Relaxed structures from a DFT study of Hf(HBr)NBr2 adsorbed on Hf/N-terminated HfN(100)

They can include metastable forms and reference structures, such as a clean host or a free molecule. Learned potentials proposed many of the starting structures, and made any amorphous part.

A slab (Br3HHf41N41), relaxed in rev-vdW-DF2 with the first 40 atoms held:
86
Lattice="10.1277 0 0 0 10.1277 0 0 0 25" pbc="T T F"
N 0.01 0 6
Hf 5.074 0 6
N 3.048 1.013 6
Hf 8.112 1.013 6
Hf 1.023 2.026 6
N 6.087 2.026 6
Hf 4.061 3.038 6
N 9.125 3.038 6
N 2.035 4.051 6
Hf 7.099 4.051 6
Hf 0.01 5.064 6
N 5.074 5.064 6
Hf 3.048 6.077 6
N 8.112 6.077 6
N 1.023 7.089 6
Hf 6.087 7.089 6
N 4.061 8.102 6
Hf 9.125 8.102 6
Hf 2.035 9.115 6
N 7.099 9.115 6
Hf 0.01 0 8.265
N 5.074 0 8.265
Hf 3.048 1.013 8.265
N 8.112 1.013 8.265
N 1.023 2.026 8.265
Hf 6.087 2.026 8.265
N 4.061 3.038 8.265
Hf 9.125 3.038 8.265
Hf 2.035 4.051 8.265
N 7.099 4.051 8.265
N 0.01 5.064 8.265
Hf 5.074 5.064 8.265
N 3.048 6.077 8.265
Hf 8.112 6.077 8.265
Hf 1.023 7.089 8.265
N 6.087 7.089 8.265
Hf 4.061 8.102 8.265
N 9.125 8.102 8.265
N 2.035 9.115 8.265
Hf 7.099 9.115 8.265
Hf 8.112 1.013 10.511
Hf 1.034 2.04 10.519
Hf 4.048 3.062 10.519
Hf 7.097 4.058 10.521
Hf 0.048 5.082 10.524
Hf 6.063 7.088 10.52
Hf 9.149 8.085 10.508
Hf 2.041 9.073 10.523
Hf 5.064 10.111 10.518
N 3.048 1.004 10.562
N 6.079 2.022 10.554
N 9.131 3.046 10.56
N 2.038 4.054 10.56
N 5.065 5.07 10.578
N 8.117 6.077 10.564
N 1.019 7.09 10.58
N 4.058 8.102 10.557
N 7.109 9.111 10.558
N 0.016 10.126 10.565
Hf 3.035 6.086 10.66
Hf 0.004 0.022 12.701
Hf 3.055 1.015 12.697
Hf 6.096 2.013 12.701
Hf 9.11 3.035 12.702
Hf 8.104 6.071 12.704
Hf 7.107 9.12 12.697
N 5.088 0.029 12.795
N 8.114 1.007 12.848
N 1.012 1.997 12.796
N 4.082 3.022 12.802
Hf 2.029 3.983 12.802
Hf 5.147 5.024 12.753
N 10.117 5.047 12.774
N 6.111 7.09 12.804
Hf 4.11 8.148 12.803
N 9.102 8.115 12.801
N 2.031 9.143 12.775
N 7.117 4.044 12.86
N 3.055 6.071 12.947
Hf 0.959 7.122 13.032
N 1.23 6.984 15.016
Hf 2.901 6.157 15.118
Br 2.056 3.651 15.586
Br 4.385 8.351 15.577
Br 3.602 5.941 17.997
H 2.98 4.664 18.258

A slab (Br3HHf41N41), relaxed in rev-vdW-DF2 with the first 40 atoms held:
86
Lattice="10.1277 0 0 0 10.1277 0 0 0 25" pbc="T T F"
N 0.01 0 6
Hf 5.074 0 6
N 3.048 1.013 6
Hf 8.112 1.013 6
Hf 1.023 2.026 6
N 6.087 2.026 6
Hf 4.061 3.038 6
N 9.125 3.038 6
N 2.035 4.051 6
Hf 7.099 4.051 6
Hf 0.01 5.064 6
N 5.074 5.064 6
Hf 3.048 6.077 6
N 8.112 6.077 6
N 1.023 7.089 6
Hf 6.087 7.089 6
N 4.061 8.102 6
Hf 9.125 8.102 6
Hf 2.035 9.115 6
N 7.099 9.115 6
Hf 0.01 0 8.265
N 5.074 0 8.265
Hf 3.048 1.013 8.265
N 8.112 1.013 8.265
N 1.023 2.026 8.265
Hf 6.087 2.026 8.265
N 4.061 3.038 8.265
Hf 9.125 3.038 8.265
Hf 2.035 4.051 8.265
N 7.099 4.051 8.265
N 0.01 5.064 8.265
Hf 5.074 5.064 8.265
N 3.048 6.077 8.265
Hf 8.112 6.077 8.265
Hf 1.023 7.089 8.265
N 6.087 7.089 8.265
Hf 4.061 8.102 8.265
N 9.125 8.102 8.265
N 2.035 9.115 8.265
Hf 7.099 9.115 8.265
Hf 5.085 0.014 10.519
Hf 8.099 1.037 10.519
Hf 1.02 2.032 10.521
Hf 4.1 3.057 10.524
Hf 10.114 5.062 10.52
Hf 3.073 6.059 10.508
Hf 6.092 7.047 10.523
Hf 9.115 8.085 10.517
Hf 2.036 9.115 10.512
N 3.054 1.021 10.56
N 6.089 2.028 10.56
N 9.116 3.045 10.578
N 2.04 4.051 10.564
N 5.07 5.065 10.58
N 8.11 6.076 10.557
N 1.032 7.085 10.558
N 4.067 8.101 10.565
N 7.099 9.106 10.562
N 0.003 10.124 10.554
Hf 7.086 4.061 10.66
Hf 3.033 1.009 12.702
Hf 2.028 4.045 12.704
Hf 1.031 7.095 12.697
Hf 4.055 8.124 12.701
Hf 7.107 9.117 12.697
Hf 0.02 10.115 12.701
N 8.133 0.997 12.802
Hf 6.08 1.957 12.802
N 4.04 3.022 12.774
Hf 9.198 2.998 12.753
N 0.035 5.064 12.803
N 3.024 6.089 12.8
Hf 8.161 6.122 12.803
N 6.082 7.118 12.775
N 9.139 8.131 12.795
N 2.037 9.109 12.849
N 5.064 10.099 12.796
N 1.04 2.019 12.86
N 7.106 4.046 12.946
Hf 5.01 5.096 13.031
N 5.28 4.959 15.016
Hf 6.951 4.131 15.118
Br 6.106 1.625 15.586
Br 8.435 6.324 15.578
Br 7.639 3.919 18
H 7.011 2.644 18.258

A slab (Br3HHf41N41), relaxed in rev-vdW-DF2 with the first 40 atoms held:
86
Lattice="10.1277 0 0 0 10.1277 0 0 0 25" pbc="T T F"
N 0.01 0 6
Hf 5.074 0 6
N 3.048 1.013 6
Hf 8.112 1.013 6
Hf 1.023 2.026 6
N 6.087 2.026 6
Hf 4.061 3.038 6
N 9.125 3.038 6
N 2.035 4.051 6
Hf 7.099 4.051 6
Hf 0.01 5.064 6
N 5.074 5.064 6
Hf 3.048 6.077 6
N 8.112 6.077 6
N 1.023 7.089 6
Hf 6.087 7.089 6
N 4.061 8.102 6
Hf 9.125 8.102 6
Hf 2.035 9.115 6
N 7.099 9.115 6
Hf 0.01 0 8.265
N 5.074 0 8.265
Hf 3.048 1.013 8.265
N 8.112 1.013 8.265
N 1.023 2.026 8.265
Hf 6.087 2.026 8.265
N 4.061 3.038 8.265
Hf 9.125 3.038 8.265
Hf 2.035 4.051 8.265
N 7.099 4.051 8.265
N 0.01 5.064 8.265
Hf 5.074 5.064 8.265
N 3.048 6.077 8.265
Hf 8.112 6.077 8.265
Hf 1.023 7.089 8.265
N 6.087 7.089 8.265
Hf 4.061 8.102 8.265
N 9.125 8.102 8.265
N 2.035 9.115 8.265
Hf 7.099 9.115 8.265
Hf 8.13 1 10.503
Hf 1.025 1.984 10.524
Hf 4.048 3.022 10.52
Hf 7.099 4.05 10.507
Hf 0.023 5.078 10.521
Hf 3.037 6.107 10.528
Hf 6.073 7.102 10.523
Hf 9.162 8.122 10.524
Hf 5.044 10.122 10.53
N 0.009 -0.001 10.585
N 3.043 1.013 10.556
N 6.091 2.022 10.557
N 9.13 3.039 10.564
N 2.035 4.045 10.561
N 5.068 5.059 10.551
N 8.113 6.086 10.561
N 1.023 7.095 10.556
N 4.051 8.11 10.554
N 7.1 9.116 10.559
Hf 2.029 9.122 10.666
Hf 6.094 2.031 12.696
Hf 9.117 3.067 12.7
Hf 2.037 4.051 12.695
Hf 5.077 5.052 12.694
Hf 8.096 6.074 12.697
Hf 7.087 9.112 12.695
N 5.091 0.003 12.82
N 8.08 1.033 12.796
Hf 3.101 1.071 12.8
N 1.014 2.057 12.774
N 4.073 3.067 12.805
N 7.096 4.05 12.841
N 10.126 5.039 12.811
N 3.064 6.062 12.817
Hf 1.009 7.018 12.787
N 6.119 7.075 12.818
Hf 4.134 8.06 12.762
N 9.099 8.086 12.774
Hf 10.04 0.048 13.007
N 2.037 9.117 12.962
N 0.158 10.03 14.998
Hf 1.84 9.244 15.081
Br 3.323 1.233 15.621
Br 1.067 6.72 15.679
Br 4.506 7.481 15.722
H 3.142 6.798 15.835

A slab (Br3HHf41N41, net moment 0.7 μB), relaxed in rev-vdW-DF2 with the first 40 atoms held:
86
Lattice="10.1277 0 0 0 10.1277 0 0 0 25" pbc="T T F"
N 0.01 0 6
Hf 5.074 0 6
N 3.048 1.013 6
Hf 8.112 1.013 6
Hf 1.023 2.026 6
N 6.087 2.026 6
Hf 4.061 3.038 6
N 9.125 3.038 6
N 2.035 4.051 6
Hf 7.099 4.051 6
Hf 0.01 5.064 6
N 5.074 5.064 6
Hf 3.048 6.077 6
N 8.112 6.077 6
N 1.023 7.089 6
Hf 6.087 7.089 6
N 4.061 8.102 6
Hf 9.125 8.102 6
Hf 2.035 9.115 6
N 7.099 9.115 6
Hf 0.01 0 8.265
N 5.074 0 8.265
Hf 3.048 1.013 8.265
N 8.112 1.013 8.265
N 1.023 2.026 8.265
Hf 6.087 2.026 8.265
N 4.061 3.038 8.265
Hf 9.125 3.038 8.265
Hf 2.035 4.051 8.265
N 7.099 4.051 8.265
N 0.01 5.064 8.265
Hf 5.074 5.064 8.265
N 3.048 6.077 8.265
Hf 8.112 6.077 8.265
Hf 1.023 7.089 8.265
N 6.087 7.089 8.265
Hf 4.061 8.102 8.265
N 9.125 8.102 8.265
N 2.035 9.115 8.265
Hf 7.099 9.115 8.265
Hf 8.078 1.003 10.525
Hf 1.031 2.013 10.521
Hf 4.068 3.012 10.52
Hf 7.084 4.036 10.524
Hf 0.011 5.062 10.507
Hf 3.064 6.098 10.509
Hf 6.061 7.127 10.527
Hf 9.107 8.117 10.518
Hf 2.074 9.113 10.518
N 0.012 -0.001 10.565
N 3.055 1.005 10.577
N 6.079 2.019 10.569
N 9.122 3.034 10.554
N 2.041 4.056 10.565
N 5.073 5.067 10.563
N 8.102 6.075 10.562
N 1.02 7.092 10.559
N 4.06 8.104 10.591
N 7.097 9.115 10.555
Hf 5.074 10.117 10.638
Hf 0.003 0.003 12.704
Hf 9.134 3.04 12.702
Hf 2.022 4.057 12.703
Hf 5.077 5.045 12.705
Hf 8.112 6.063 12.7
Hf 0.993 7.082 12.695
N 8.12 1.029 12.799
Hf 2.985 1.054 12.794
Hf 6.117 2.106 12.812
N 4.041 3.056 12.785
N 7.113 4.085 12.81
N 0.008 5.062 12.843
N 3.028 6.047 12.803
N 6.088 7.067 12.779
N 9.15 8.088 12.798
N 1.993 9.104 12.757
Hf 7.167 9.1 12.8
N 1.008 2.027 12.854
N 5.094 10.123 12.92
Hf 4.003 8.024 13.064
N 4.031 8.379 15.017
Hf 4.938 10.045 15.079
Br 6.052 2.487 15.591
Br 7.4 9.063 15.559
Br 3.463 0.214 17.487
H 3.818 1.526 17.985
